Calculated properties

Q: What does B2GP-PLYP-D3(BJ)//ωB97X-D3(BJ) give for gaseous NbMe2⁻ (quintet, anion of: dimethylniobium) (remark: the singlet is spin-contaminated, so the true gap may differ much; a ground state's spin is unsure)?
A: The singlet–quintet electronic energy gap, E(singlet) − E(quintet) is 0.21 eV.

Task: estimate the HSE result for interstitial H in amorphous In-Ga-O with an In/Ga atomic ratio of 1/1 (E_F at the CBM, referenced to ½H₂) (remark: a learned potential made the glass; not checked against measurements; some of its traps are shallow in r2SCAN, and may ionise in a larger cell).
Answer: σ of the defect formation energy E^f over all sampled sites for q = -1 0.40 eV

Q: What does r²SCAN on r²SCAN+rVV10 geometries give for a (100)-cut slab of θ-Al₂O₃ (C2/m) with 2 cationic layers and vacuum on both sides (indices in the a, b, c = 11.8, 2.9, 5.6 Å setting, adsorbate-free) (remark: not checked against measurements)?
A: The surface energy σ (mean of both faces) is 0.7 J/m², the energy relative to the bulk α (corundum, R-3c) phase is 432.7 meV per cation, the energy of the crystal that it was cut from relative to the bulk α (corundum, R-3c) phase is 54.6 meV per cation and the magnitude of the vacuum-level step across the film is 0.01 eV.

Q: What does binary-encounter-Bethe (BEB) theory on Hartree-Fock orbitals with an ωB97M-V threshold give for gaseous P(CF3)2 (name: bis(trifluoromethyl)phosphorus) (remark: not checked against measurements)?
A: The 100 eV total electron ionisation (EI) cross-section is 10.7 Å², the 200 eV total electron ionisation (EI) cross-section is 9.81 Å², the 500 eV total electron ionisation (EI) cross-section is 6.50 Å² and the 1000 eV total electron ionisation (EI) cross-section is 4.15 Å².

Task: estimate the r²SCAN result for an O atom (bonded to 4 Zn at 1.92 to 2.01 Å) in amorphous In-Zn oxide (In:Zn = 1:2) (defect-free, quenched sample 2) (remark: such values missed their lab check; a learned potential made the glass).
Answer: ¹⁷O C_Q 2.23 MHz and asymmetry parameter of the nuclear quadrupole interaction 0.40

Task: estimate the rev-vdW-DF2 result for the reaction C2H4* → CH2CH* + H* on N/Ti-terminated TiN(100) (remark: this method missed its lab check).
Answer: E_a from the adsorbed reactant 1.40 eV and saddle-point energy with respect to the gaseous reactant 0.96 eV

Task: estimate the harmonic transition-state theory on RPBE//rev-vdW-DF2 result for the reaction N2H4* → NH2NH* + H* on Mo(110) precovered with 1.7 (Cp) per nm² (1.75 nm² cell) (remark: any barrier to entering the layer is left out).
Answer: common logarithm of the reaction probability per surface collision from the gas phase at 300 °C, layer blocking not included -4.1

Task: estimate the B3LYP-D4/C-PCM result for the second transition state in the aqueous cleavage of the Si-O bond of Si(OH)3-OAs(OH)2 (a cluster model of arsenic-doped oxide) by HF (3 further explicit waters, etchant at 1 mol/L, associative path; at this point: Si-O breaks and H transfer).
Answer: internuclear distance of the scissile Si–O bond to the leaving group 1.913 angstrom and magnitude of the imaginary vibrational frequency 751 cm^-1

Q: What does ωB97X-D3(BJ) give for gaseous HOCO⁺ (singlet, cation of: hydroxyformyl radical)?
A: The zero-point vibrational energy is 0.591 eV.

Q: What does B2GP-PLYP-D3(BJ)//ωB97X-D3(BJ) give for gaseous SeCl(OiPr) (name: chloro(isopropoxo)selenium) (remark: not checked against measurements)?
A: The first vertical ionization energy is 8.72 eV, the vertical electron affinity (VEA) is 0.05 eV, the adiabatic electron affinity is 1.71 eV and the anion VDE is 3.40 eV.

Task: estimate the rev-vdW-DF2//r²SCAN+rVV10 result for the etch step (*O)3SiF + H2O(g) + H2O(g) → (*O)2SiF(OH) + *OH + H2O(g) (H2O breaking the Si-O back bond, with a second H2O as the proton's relay) on amorphous SiO₂ with a surface OH concentration of 4.1 × 10¹⁴ cm⁻² (Si site with initial bond lengths Si-F 1.58 Å and Si-O 1.60, 1.61, 1.63 Å, breaking the 1.61 Å bond, 1.45 nm² cell) (remark: not checked against measurements; one patch of a glass that a learned potential made; one site of one small amorphous model; the reference surface relaxed to a lower form; the surface is metastable, as it has a lower form).
Answer: energy change on co-adsorbing the two unreacted molecules (negative means bound) -1.17 eV

Q: What does r²SCAN+rVV10//rev-vdW-DF2 give for Al(CH₃)Cl₂* → AlCl₂* + CH₃* on Al-terminated RuAl(100) (remark: this method puts whole depositions too far uphill)?
A: The reaction energy with each species adsorbed separately is 0.89 eV.

Task: estimate the HSE result for a Si atom (bonded to 4 O at 1.60 to 1.63 Å; 2.4 Å into the amorphous SiO2 from the interface) in a stack of nitrided SiO2 on Si(110) (remark: one small model of the interface).
Answer: ground-state Si partial charge from intrinsic atomic orbitals 1.83 e

Q: What does PBE0-D3(BJ)//ωB97X-D3(BJ) give for the gas-phase DI channel e⁻ + SrCl₂ → 2e⁻ + SrCl⁺ + Cl (remark: not checked against measurements)?
A: The thermochemical onset at 0 K is 10.37 eV.

Q: What does rev-vdW-DF2 give for an ordered monolayer of the thiol C8H18S (R-SH → RS* + ½ H2, R = octyl) on adsorbate-free Cu(111) surface (grafting density 4.55 molecules/nm², 1 per simulation cell) (remark: this kind of calculation missed its lab check; without the metal adatoms that real thiolates bind)?
A: The molecular layer thickness, taken as the vertical distance from the uncoated surface's top atom to the layer's top atom, H not counted is 10.2 angstrom.

Q: What does RPBE give for Heusler LuCu₂In (Fm3̄m, cubic) (remark: not checked against measurements)?
A: The ρλ at constant λ is 13.8 ×10⁻¹⁶ Ω m².

Q: What does PBE0-D3(BJ)//ωB97X-D3(BJ) give for the gas-phase bond fission of SiHClBrI yielding SiHClBr + I (remark: not checked against measurements)?
A: The bond dissociation energy at 0 K is 3.07 eV.

Q: What does ωB97M-V//PBE0-D3(BJ) give for the gas-phase reaction SnMe3(hfac) → SnMe3 + hfac (hfac: hexafluoroacetylacetonato) (remark: not checked against measurements)?
A: The bond-breaking enthalpy at 298 K is 356.5 kJ/mol, the ΔG_rxn at 298 K and 1 bar is 299 kJ/mol, the ΔG_rxn at 500 K and 1 bar is 257 kJ/mol and the ΔG_rxn at 700 K and 1 bar is 216 kJ/mol.

Task: estimate the r²SCAN+rVV10 result for a Hf atom (in Cl3Hf; bonded to 3 Cl, and to 2 N of the surface) of the adsorbed product of the step N-H* + HfCl4 → N-HfCl3* + HCl on AlN(10-10), with one NH2 on each top Al and one H on each top N (coverage 1.08 per nm²) (remark: the product may have lower forms).
Answer: shortest Hf-Cl bond distance 2.36 angstrom, longest Hf-Cl bond distance 2.44 angstrom, d_min(Hf_ads–N_surf) 1.95 angstrom, longest Hf–N bond length to the surface 2.33 angstrom and vertical position with respect to the top non-H surface atom prior to adsorption 1.4 angstrom

Task: estimate the harmonic transition-state theory on rev-vdW-DF2 result for Al(CH₃CH(CH₂)CH₃)* → Al* + CH₃CH(CH₂)CH₃* on Al/Co-terminated CoAl(110) (remark: this method missed its lab check on barriers).
Answer: log10 k_f(200 °C) in s⁻¹ -1.4, log10 k_f(300 °C) in s⁻¹ 1.0, log10 k_f(400 °C) in s⁻¹ 2.6 and log10 k_b (s⁻¹ per site, unit coverages) at 300 °C 5.6

Task: estimate the r²SCAN+rVV10 result for the etch step (*N)3Si(OH) + H2O(g) → (*N)2Si(OH)2 + *NH (H2O breaking the Si-N back bond) on NH₂/NH-terminated β-Si₃N₄(101̄0) (4.5 NH₂/nm², 4.5 NH/nm²) (lateral cell size: 1.32 nm²).
Answer: zero-point vibrational energy (ZPVE) correction to the pre-reaction adsorption energy 0.08 eV

Task: estimate the DD-r²SCAN result for F on C's site in 4H-SiC (P63mc) (on the quasi-cubic site of C, net spin 1 μB at charge +2 and 0 μB at charge +1) (remark: one charge is never the lowest (negative U)).
Answer: ΔQ (+2/+1) 2.74 amu^½ Å and largest atomic displacement between the +2 and +1 charge states 0.31 angstrom

Q: What does rev-vdW-DF2 give for MoO₂Cl* decomposition to MoOCl* + O* over Mo/N-terminated β-Mo₂N(001) (remark: this method puts whole depositions too far uphill)?
A: The reaction energy with each species adsorbed separately is 0.23 eV.

Task: estimate the RPBE result for Al-site Cl in nickel monoaluminide (NiAl) (Pm3̄m, cubic) (remark: not checked against measurements).
Answer: defect formation energy relative to the lowest-energy Cl site at the Ni-rich limit where a native defect becomes spontaneous 0.00 eV, defect formation energy relative to the lowest-energy Cl site at the Al-rich limit where a native defect becomes spontaneous 1.16 eV and formation energy above that of the most favorable Cl site, for chemical potentials at the middle of their allowed range 0.25 eV

Task: estimate the HSE06 + Boltzmann transport with a constant mean free path result for TiCuGe (Pnma, orthorhombic) (r2SCAN cell and atomic positions, with c > a > b) (remark: the same calculation in r2SCAN missed its lab check).
Answer: n_H(295 K) from the magnitude of the mean Hall coefficient 2.51 ×10²² cm⁻³ and Hall mobility per nanometre of carrier mean free path (T = 295 K) 1.24 cm²/Vs

Q: What does r²SCAN-D4/SMD//B3LYP-D4 give for Si–O bond cleavage in Si(OH)₃-OHf(OH)₃ (hafnium silicate cluster model) by HF₂⁻ in aqueous solution (plus 3 explicit H2O, etchant conc. 1 M, proceeding associatively) (remark: this method missed its lab check; includes the metal's uptake of water; the metal may hold too few waters; forms with a further bridge, which can be much lower, were left out)?
A: The complexation free energy at 25 °C (reactant complex minus separated reactants) is -63.7 kJ/mol, the Gibbs free energy of the first transition state (Si-F bond formation and H transfer) relative to the separated reactants at 25 °C is -4.3 kJ/mol, the ΔG(separated reactants → intermediate adduct) at 25 °C is -38.3 kJ/mol, the relative free energy of TS2 at 25 °C (Si-O cleavage, separated reactants taken as zero) is -31.9 kJ/mol and the Gibbs free energy of the product complex relative to the separated reactants at 25 °C is -76.4 kJ/mol.

Q: What does HSE06 on r²SCAN geometries give for an O atom (bonded to 4 Zn; to 5 Zn without the defect; 3.47 Å from the defect) at an O vacancy (charge +2; the missing O was bonded to 1 In, 1 Ga and 1 Zn; nearest metals Ga at 1.8 Å, Zn at 1.8 Å, In at 2.2 Å, Zn at 2.8 Å and Zn at 3.3 Å) in low-density amorphous InGaZnO₄ (5.53 g/cm³) (remark: such values missed their lab check; a learned potential made the glass)?
A: The ¹⁷O C_Q is 3.51 MHz.

Q: What does LDA give for wurtzite AlN with Sc on 33.3% of the cation sites, with the dopants confined to every second basal plane (stress-free, Al32Sc16N48 cell) (remark: the same calculation in r2SCAN+rVV10 missed its lab check)?
A: The k_t² is 17.2 %.

Task: estimate the ωB97M-V/C-PCM//B3LYP-D4 result for the aqueous cleavage of the B-O bond of B(OH)2-OSi(OH)3 (a cluster model of borosilicate glass) by water (helped by NH4⁺) (3 additional explicit H₂O, etchant at 1 mol L⁻¹, alternative pathway (associative) rather than the lowest found) (remark: this method missed its lab check).
Answer: overall free-energy barrier ΔG‡ (25 °C, largest climb from the reactants or any earlier minimum) 78.8 kJ/mol

Q: What does r²SCAN give for the H–Cl complex (Hᵢ–Cl_O) in monoclinic zirconium(IV) oxide (charge +2, on the O site with 3 Zr at 2.05 to 2.16 Å, atom: O with 1 H at 0.98 Å, 3 Zr at 2.25 to 2.28 Å, 2 O at 2.57 to 2.72 Å and 1 Cl at 2.64 Å, 1.0 Å from the defect)?
A: The ground-state partial charge on oxygen from Bader analysis is -1.35 e and the defect-induced change in the Bader charge on oxygen is -0.05 e.

Q: What does r²SCAN give for Ir (Fm-3m) (in tension along [221], other stresses relaxed) (remark: past the first instability in r2SCAN)?
A: The transverse strain perpendicular to the loading direction and to [11̄0] at 7.5% tensile strain is -2.1 %, the transverse strain perpendicular to the loading direction and to [11̄0] at 8.8% tensile strain is -2.5 %, the transverse strain perpendicular to the loading direction and to [11̄0] at 10% tensile strain is -3.0 %, the transverse strain perpendicular to the loading direction and to [11̄0] at 11.2% tensile strain is -3.5 % and the transverse strain perpendicular to the loading direction and to [11̄0] at 12.5% tensile strain is -4.3 %.

Task: estimate the HSE06+rVV10 on r²SCAN+rVV10 geometries result for one Re atom on a free-standing graphene membrane from which one C atom has been removed (remark: the same calculation in r2SCAN+rVV10 missed its lab check).
Answer: energy at the most stable site relative to an adatom on the pristine sheet -7.95 eV and energy relative to an adatom on the pristine sheet at the transition state for passing through -4.19 eV